Simulation summary

compound	space group	case	method	result
cinnabar CdTe	P3121	-1.2% (10-10) biaxial strain	DFT-PBEsol	strain energy 1.978 meV/atom; direction-averaged in-plane stress σip (positive for tension) -0.881 GPa
Ga2O3	Pbcn	-0.5% (010) biaxial strain	MACE-MPA-0 (machine-learned potential)	strain energy 0.557 meV/atom; direction-averaged in-plane stress σip (positive for tension) -1.850 GPa
Al2GaN3	I-4m2	-4.5% strain along the [001] axis, no transverse cell relaxation	DFT (r2SCAN)	strain energy 20.93 meV/atom; tension-positive uniaxial stress -13.54 GPa
zinc-blende Si0.5Ge0.5	-	+2% (110) biaxial strain	DFT (LDA)	strain energy 9.655 meV/atom; direction-averaged in-plane stress σip (positive for tension) 3.616 GPa
LiH	R3m	-1.5% (0001) biaxial strain	DFT-PBEsol	strain energy 1.284 meV/atom; direction-averaged in-plane stress σip (positive for tension) -1.760 GPa
GeSc2Te4	R-3m	(0001) biaxial strain, ε∥ = +1.5%, ε⊥ = 0	DFT (LDA)	strain energy 3.987 meV/atom; direction-averaged in-plane stress σip (positive for tension) 1.489 GPa
monoclinic NbAlO4	C2/m	+3% strain along the [010] axis, no transverse cell relaxation	DFT-PBEsol	strain energy 10.56 meV/atom; tension-positive uniaxial stress 9.252 GPa
NaYRuH6	F-43m	-0.8% biaxial strain in the (111) plane	DFT-PBEsol	strain energy 0.566 meV/atom; direction-averaged in-plane stress σip (positive for tension) -1.238 GPa
SnIn2ZnO6	R3	-1.2% uniaxial deformation along [0001]	MACE-MPA-0 (machine-learned potential)	strain energy 0.871 meV/atom; tension-positive uniaxial stress -1.864 GPa
c-TiS2	-	(110) biaxial strain, ε∥ = -2.25%, ε⊥ = 0	PBEsol0	strain energy 9.542 meV/atom; direction-averaged in-plane stress σip (positive for tension) -3.709 GPa
CdInAlSe3Te	P1	+3.6% uniaxial strain along [100]	PET-OMat-S (machine-learned potential)	strain energy 3.254 meV/atom; tension-positive uniaxial stress 0.983 GPa
ordered Cd0.2Zn0.8Se0.4Te0.6	R3m	-1% uniaxial deformation along [1-100]	DFT (r2SCAN)	strain energy 0.526 meV/atom; tension-positive uniaxial stress -0.618 GPa
SrCaY2Au4Zn4	C2/m	+2.4% biaxial strain in the (001) plane, other dimensions held	DFT-PBEsol	strain energy 11.06 meV/atom; direction-averaged in-plane stress σip (positive for tension) 3.257 GPa
alpha-PbO2-type GeO2	Pbcn	(001) biaxial strain, ε∥ = +1.5%, ε⊥ = 0	LAK	strain energy 5.595 meV/atom; direction-averaged in-plane stress σip (positive for tension) 8.349 GPa
HfGe2	Cmcm	(001) biaxial strain, ε∥ = +1.5%, ε⊥ = 0	PET-MAD-S 1.6 (machine-learned potential)	strain energy 5.605 meV/atom; direction-averaged in-plane stress σip (positive for tension) 3.277 GPa
Mg3HgTe4	P-43m	+3% uniaxial strain along [001]	WC	strain energy 1.989 meV/atom; tension-positive uniaxial stress 0.666 GPa